Calculated properties

CaLaIrGa (Amm2, orthorhombic) was studied in r²SCAN, where its states at the Fermi level per eV per atom of its element (Ca 3d) equals 0.40, its states at the Fermi level per eV per atom of its element (La 5d) equals 0.70, its states at the Fermi level per eV per atom of its element (La 4f) equals 0.072, its states at the Fermi level per eV per atom of its element (Ir 5d) equals 0.31, its states at the Fermi level per eV per atom of its element (Ga 4s) equals 0.029 and its states at the Fermi level per eV per atom of its element (Ga 4p) equals 0.59.

Within r²SCAN, Ca2Rh2As (C2/c, monoclinic) is found to have a states at the Fermi level per eV per atom of its element (Ca 3d) of 0.087, a states at the Fermi level per eV per atom of its element (Rh 4d) of 0.17, a states at the Fermi level per eV per atom of its element (As 4s) of 0.023 and a states at the Fermi level per eV per atom of its element (As 4p) of 0.15.

MgPt2Au (I4/mmm, tetragonal) was studied in r²SCAN, where its states at the Fermi level per eV per atom of its element (Pt 5d) equals 0.39 and its states at the Fermi level per eV per atom of its element (Au 5d) equals 0.14.

MnPd3Zn2 (P4/mmm, tetragonal) was studied in r²SCAN, where its states at the Fermi level per eV per atom of its element (Mn 3d) equals 0.16, its states at the Fermi level per eV per atom of its element (Pd 4d) equals 0.086 and its states at the Fermi level per eV per atom of its element (Zn 3d) equals 0.005.

Within r²SCAN, ReFeP (Pnma) is found to have a states at the Fermi level per eV per atom of its element (Re 5d) of 0.30, a states at the Fermi level per eV per atom of its element (Fe 3d) of 0.44 and a states at the Fermi level per eV per atom of its element (P 3p) of 0.019.

Ni3Zn2Ga (P-3m1, trigonal) was studied in r²SCAN, where its states at the Fermi level per eV per atom of its element (Ni 3d) equals 0.72, its states at the Fermi level per eV per atom of its element (Zn 3d) equals 0.012, its states at the Fermi level per eV per atom of its element (Ga 4s) equals 0.054 and its states at the Fermi level per eV per atom of its element (Ga 4p) equals 0.43.

Cu4Zn3 (R-3, rhombohedral) was studied in r²SCAN, where its states at the Fermi level per eV per atom of its element (Cu 3d) equals 0.078 and its states at the Fermi level per eV per atom of its element (Zn 3d) equals 0.007.

Within r²SCAN, MgZrPd2Al2 (P-3m1) is found to have a states at the Fermi level per eV per atom of its element (Zr 4d) of 1.52, a states at the Fermi level per eV per atom of its element (Pd 4d) of 0.27 and a states at the Fermi level per eV per atom of its element (Al 3p) of 0.45.

Within r²SCAN, MgMn3Fe3P4 (P-6m2) is found to have a states at the Fermi level per eV per atom of its element (Mn 3d) of 0.25, a states at the Fermi level per eV per atom of its element (Fe 3d) of 0.51 and a states at the Fermi level per eV per atom of its element (P 3p) of 0.16.

Within r²SCAN, Sr2PdZn2 (Amm2, orthorhombic) is found to have a states at the Fermi level per eV per atom of its element (Sr 4d) of 0.66, a states at the Fermi level per eV per atom of its element (Pd 4d) of 0.13 and a states at the Fermi level per eV per atom of its element (Zn 3d) of 0.006.

VRuRhGe (I-4m2, tetragonal) was studied in r²SCAN, where its states at the Fermi level per eV per atom of its element (V 3d) equals 1.11, its states at the Fermi level per eV per atom of its element (Ru 4d) equals 0.44, its states at the Fermi level per eV per atom of its element (Rh 4d) equals 0.39, its states at the Fermi level per eV per atom of its element (Ge 4s) equals 0.019 and its states at the Fermi level per eV per atom of its element (Ge 4p) equals 0.16.

Within r²SCAN, Sc4CoRu2Sn (R-3m, rhombohedral) is found to have a states at the Fermi level per eV per atom of its element (Sc 3d) of 0.29, a states at the Fermi level per eV per atom of its element (Co 3d) of 0.15, a states at the Fermi level per eV per atom of its element (Ru 4d) of 0.25, a states at the Fermi level per eV per atom of its element (Sn 5s) of 0.036 and a states at the Fermi level per eV per atom of its element (Sn 5p) of 0.097.